Calculated properties

| Crystal | Symmetry | System | Theory | Result |
|---|---|---|---|---|
| Pt3CuAl6 | P3m1 | - | mBEEF | density of states within about 0.2 eV of the Fermi level 0.187 states/eV per atom |
| stishovite (silicon(IV) oxide) | - | chromium atom occupying a silicon lattice site, 1 in 16 | r2SCAN | substitution energy 2.73 eV |
| hexagonal Mo2 N3 Nb1 | P6322, no. 182 | - | HSE12 | density of states within about 0.4 eV of the Fermi level 0.354 states/eV per atom |
| orthorhombic At3 La1 | Cmcm, no. 63 | 2D sheet, 2 layers | GAM | hole mass (harmonic mean over directions) 0.348 m_e |